Calculated properties

formula	symmetry	method	remark	formation energy referenced to the Cm phases of TaNbAs4 and TaNbP4 [meV/atom]
Ta2Nb2As3P5	P1	TM	doubtful: it includes the strain energy of another functional's geometry	15.16